Computed values

tetragonal Ti4Si3GeSe4 (space group #121) was studied in DFT (PBEsol), where its E_form equals -0.94 eV per atom.
Within HSE06 hybrid DFT, tetragonal ordered Cd0.75Zn0.25S (space group #121) is found to have a calculated lowest direct band-gap energy E_dir of 2.304 eV.
Within DFT-LDA, Mg3RhCd2 (space group P4/mmm) is found to have a bulk modulus B0 of 76 GPa.
Within DFT (PBEsol), tetragonal AlGe2Sb (space group #122) is found to have an E_form of 0.07 eV per atom.
Sc2Te3 (space group R-3c) was studied in r2SCAN meta-GGA, where its E_form equals -1.42 eV per atom.
hexagonal MgRh5 (space group #189) was studied in HSE03 (remark: without LO-TO splitting), where its highest phonon wavenumber at q = 0 (without LO–TO splitting) equals 319 cm⁻¹.
Within r2SCAN meta-GGA, trigonal Be2Cd2S3Se (space group #156) is found to have an electron effective mass of 0.22 mₑ.
Within r2SCAN meta-GGA, LaPdZn2Si (space group Imm2) is found to have a calculated bandgap energy of 0.00 eV.
tetragonal Pd5AlGe (space group #123) (at the lattice parameters of Pd5SnGe) was studied in optB88-vdW, where its DOS within ~0.2 eV of EF equals 0.346 states/eV per atom.
Within DFT-LDA, trigonal Hf3GeSn2 (space group #156) is found to have an E_form of 0.02 eV per atom.
trigonal Hf2SSe2Te (space group #156) was studied in r2SCAN+D3(BJ), where its E_form equals -1.48 eV per atom.
Within rSCAN, hexagonal AgLaO2 (space group #194) is found to have a calculated bandgap energy of 1.71 eV.
tetragonal VCo3Al2 (space group #123) (at the lattice parameters of ZrCo3Al2) was studied in DFT-LDA, where its magnetic moment per atom equals 0.14 μB per atom.
Within DFT (PBEsol), rhombohedral IrPdO2 (space group #166) is found to have an E_form of -0.38 eV per atom.
Within HSE12s, tetragonal YCo2P2 (space group #139) is found to have a magnetic moment per atom of 0.40 μB per atom.
triclinic AlPS2Se2 (space group #1) was studied in r2SCAN meta-GGA (remark: without LO-TO splitting), where its highest phonon wavenumber at q = 0 (without LO–TO splitting) equals 522 cm⁻¹.
Within r2SCAN+D3(BJ)-ATM, Al3VO4Cl4 (space group Fmm2) is found to have a magnetic moment per atom of 0.17 μB per atom.
Within EAM (force field), cubic Cu3Co (space group #221) is found to have a highest zone-center phonon frequency of the computed cell of 291.8 cm⁻¹.
tetragonal Rb2Na2SeTe (space group #99) was studied in DFT (PBEsol), where its softest optical mode frequency at q = 0 (negative if unstable) equals 52.96 cm⁻¹, its average high-frequency dielectric constant equals 4.198, its κl,avg (300 K) equals 1.028 W/m-K, its lattice thermal conductivity perpendicular to the c axis at room temperature equals 1.133 W/m-K, its lattice thermal conductivity in the c direction at room temperature equals 0.819 W/m-K and its average κL at room temperature (isotopically pure) equals 1.033 W/m-K.
Within HSE06 hybrid DFT, orthorhombic Hf2Si3C5 (space group #44) (remark: doubtful: it includes the strain energy of another functional's geometry) is found to have an E_form of -0.18 eV per atom.
rhombohedral BeZn4S3Te2 (space group #160) (under biaxial strain of +1% in the (10-10) plane) was studied in r2SCAN+D3(BJ)-ATM, where its average volume per atom equals 22.0 Å³ per atom.
hexagonal Sr2CuGa3 (space group #187) was studied in r2SCAN meta-GGA, where its calculated bandgap energy equals 0.00 eV.
CsC2N2Br (space group R-3m) was studied in DFT (PBEsol), where its electron effective mass equals 0.92 mₑ.
Within DFT (PBEsol), rhombohedral LaYO3 (space group #148) is found to have a cell length a of 5.951 Å, a unit-cell edge length c of 15.31 Å, a ρ_calc of 5.852 g/cc and a mean nearest-neighbour (NN) spacing of 2.266 Å.